Calculated properties

hydrolytic cleavage of the Si-Si bond of SiF₃-SiH₃ in liquid water (cluster model for Si), associative reaction in pure water with 3 more waters included explicitly by ωB97M-V/SMD//B3LYP-D4 (remark: this method missed its lab check) -> Gibbs energy barrier at 25 °C (largest rise from the reactants or any minimum reached first) 99.2 kJ/mol, log10 of the Eyring rate per bond in s⁻¹ (25 °C, in pure water) -4.6